First-principles data

At the GGA-PBEsol level, the Sc-Pt-Ga compound Sc<sub>2</sub>PtGa<sub>3</sub> [P3m1, No. 156] shows a rise of pressure for each kelvin at fixed volume and 300 K by PBEsol of 2.94 MPa/K.

According to GGA-PBEsol, the Ta-Re compound TaRe [Pm-3m, No. 221] has a rise of pressure for each kelvin at fixed volume and 300 K by PBEsol of 4.19 MPa/K and an absolute value of the mean linear thermal expansion at 300 K by PBEsol of 4.7 10⁻⁶/K.

According to GGA-PBEsol, MgCrHf2N4 [I-4m2] has a rise of pressure for each kelvin at fixed volume and 300 K by PBEsol of 5.12 MPa/K.

At the GGA-PBEsol level, the Sc-Ru-Al compound ScRu<sub>2</sub>Al [Fm-3m, No. 225] shows a rise of pressure for each kelvin at fixed volume and 300 K by PBEsol of 5.00 MPa/K.

According to GGA-PBEsol, fcc ScH<sub>2</sub> has a rise of pressure for each kelvin at fixed volume and 300 K by PBEsol of 2.03 MPa/K and an absolute value of the mean linear thermal expansion at 300 K by PBEsol of 7.3 10⁻⁶/K.

At the GGA-PBEsol level, InGe<sub>3</sub>Si<sub>6</sub> [I-4m2, No. 119] shows a rise of pressure for each kelvin at fixed volume and 300 K by PBEsol of 0.66 MPa/K.

According to GGA-PBEsol, LaC8 [P6/mmm] has a rise of pressure for each kelvin at fixed volume and 300 K by PBEsol of 0.94 MPa/K.

According to GGA-PBEsol, Nb<sub>4</sub>WSnC<sub>4</sub> (niobium tungsten tin carbide) [P-6m2, No. 187] has a rise of pressure for each kelvin at fixed volume and 300 K by PBEsol of 3.99 MPa/K and an absolute value of the mean linear thermal expansion at 300 K by PBEsol of 5.4 10⁻⁶/K.

According to GGA-PBEsol, the Cu-Zn compound CuZn [Pnma, No. 62] has a rise of pressure for each kelvin at fixed volume and 300 K by PBEsol of 6.93 MPa/K.

At the GGA-PBEsol level, LiF [Fm-3m] shows a rise of pressure for each kelvin at fixed volume and 300 K by PBEsol of 7.45 MPa/K.

At the GGA-PBEsol level, Sm<sub>2</sub>O<sub>2</sub>(CN<sub>2</sub>) [P-3m1, No. 164] shows a rise of pressure for each kelvin at fixed volume and 300 K by PBEsol of 2.86 MPa/K and an absolute value of the mean linear thermal expansion at 300 K by PBEsol of 7.9 10⁻⁶/K.

At the GGA-PBEsol level, wurtzite BP [P63mc] shows a rise of pressure for each kelvin at fixed volume and 300 K by PBEsol of 1.45 MPa/K and an absolute value of the mean linear thermal expansion at 300 K by PBEsol of 2.9 10⁻⁶/K.

According to GGA-PBEsol, CaDyReH6 [F-43m] has a rise of pressure for each kelvin at fixed volume and 300 K by PBEsol of 3.65 MPa/K.

At the GGA-PBEsol level, the Li-Hg-Cd compound LiHgCd<sub>2</sub> [Cmcm, No. 63] shows a rise of pressure for each kelvin at fixed volume and 300 K by PBEsol of 4.59 MPa/K.